Computed values

Zn₆Zr₃HfSc₂ [I4mm, No. 107] | HISS | computed band gap 0.0 eV
Al₂FeTi₄O [P-3m1, No. 164] | HSE | computed band gap 0.0 eV
Ag₄Y₃LaO₄ [I4mm, No. 107], -2% equibiaxial strain in (100) | r²SCAN | computed band gap 0.0 eV
AlRuCrHf [F-43m, No. 216], +2.4% equibiaxial strain in (111) | PBEsol+DMFT | computed band gap 0.3 eV